Computed values

Crystal; Space group; System; Functional; Remark; Result
Zr3GeN; #63; point defect C_N, 1 in 6; r2SCAN+D3(BJ)-ATM; -; average DOS within approximately ±0.4 eV of the Fermi level 0.446 states/eV per atom
L10 VIr; P4/mmm; W substituting for V, 1 in 16; BEEF-vdW; -; average DOS within approximately ±0.4 eV of the Fermi level 1.084 states/eV per atom
CoCuIn3; #156; point defect Sn_In (next to 3 Co and 3 Cu), 1 in 18; PBEsol; -; average DOS within approximately ±0.4 eV of the Fermi level 0.409 states/eV per atom
TiPtAl5; #123; -; HSE06; -; average DOS within approximately ±0.4 eV of the Fermi level 0.358 states/eV per atom
GaAl2C; #194; -; HSE06; -; average DOS within approximately ±0.4 eV of the Fermi level 0.156 states/eV per atom
Cr3PdN; #166; point defect Sn_Pd, 1 in 7; HSE06; "not the ground state; doubtful"; average DOS within approximately ±0.4 eV of the Fermi level 0.634 states/eV per atom
ordered TaPtSi0.75Ge0.25; #8; -; PBEsol; -; "average DOS within approximately ±0.4 eV of the Fermi level 0.324 states/eV per atom; polycrystalline shear modulus in the Voigt-Reuss-Hill approximation 87.04 GPa; isotropic Young's modulus in the Voigt–Reuss–Hill (VRH) scheme 229.9 GPa; Γ-point frequency of the computational cell's topmost phonon branch 384.8 cm⁻¹; energy of mixing ΔE_mix (reference states: TaPtGe and TaPtSi, both in space group P21/m) 5.363 meV atom⁻¹; Poisson's ratio (Hill) 0.321"
La5Sn3O; #193; -; HSE06; -; average DOS within approximately ±0.4 eV of the Fermi level 0.403 states/eV per atom
Mg9Si5; #176; point defect Ge_Si (site 2 of 3), 1 in 10; HSE06; -; average DOS within approximately ±0.4 eV of the Fermi level 0.044 states/eV per atom
Nb2CrPt9; P4/mmm; neutral Pt vacancy (site 2 of 4), 24-atom cell; PBEsol; -; "average DOS within approximately ±0.4 eV of the Fermi level 0.676 states/eV per atom; near-EF spin polarization 36.42 %; total magnetic moment per cell 8.089 Bohr magnetons; maximum local spin moment 3.358 Bohr magnetons"
Zr8NO3; #12; point defect Vac_Zr× (site 1 of 3), 36-atom cell; PBEsol; -; average DOS within approximately ±0.4 eV of the Fermi level 0.596 states/eV per atom
Al2B5N5As2; #160; point defect P_N (site 4 of 5), 5% P; rVV10; -; average DOS within approximately ±0.4 eV of the Fermi level 0.074 states/eV per atom
Si3C; P-3m1; As substituting for Si (next to 1 C), 16.7% As; r2SCAN; -; average DOS within approximately ±0.4 eV of the Fermi level 0.205 states/eV per atom
Zr6GaBi; #200; point defect Sc_Zr, 1 in 24; PBEsol; -; average DOS within approximately ±0.4 eV of the Fermi level 1.188 states/eV per atom
Fe6BSi2; #157; point defect Vac_Fe× (13-fold site), 27-atom cell; PBEsol; -; "average DOS within approximately ±0.4 eV of the Fermi level 0.704 states/eV per atom; near-EF spin polarization -31.26 %; total magnetic moment per cell 32.65 Bohr magnetons; maximum local spin moment 2.181 Bohr magnetons"
BaIrZnIn; #160; -; N12; -; average DOS within approximately ±0.4 eV of the Fermi level 0.593 states/eV per atom
ordered Zr0.5Ti1.5CS; #156; -; SCAN+rVV10; -; average DOS within approximately ±0.4 eV of the Fermi level 0.287 states/eV per atom
gersdorffite-P213 (NiAsS); -; -; r2SCAN; -; average DOS within approximately ±0.4 eV of the Fermi level 0.498 states/eV per atom
Hf4AuGeC2; #38; -; PBEsol; -; average DOS within approximately ±0.4 eV of the Fermi level 0.439 states/eV per atom
PtNiGe; #129; point defect Vac_Ni×, 24-atom cell; HSE12s; -; average DOS within approximately ±0.4 eV of the Fermi level 0.139 states/eV per atom
Hf3ZrN2; P-3m1; neutral N interstitial, 36-atom cell; r2SCAN; -; average DOS within approximately ±0.4 eV of the Fermi level 0.508 states/eV per atom
Ta4Cr7Mo; P2/m; far pair; rev-vdW-DF2; -; average DOS within approximately ±0.4 eV of the Fermi level 1.078 states/eV per atom
MgAg6Bi; #187; -; TM; -; average DOS within approximately ±0.4 eV of the Fermi level 0.340 states/eV per atom
SrZn2; P6/mmm; -; WC; -; average DOS within approximately ±0.4 eV of the Fermi level 0.681 states/eV per atom